Simulation summary

Al2InNAs2, thin film exposing the (11-20) face, thickness ≈ 8 Å, indices referred to the ordered cell, Sb substituted for the outermost As | LDA | electron affinity 4.37 eV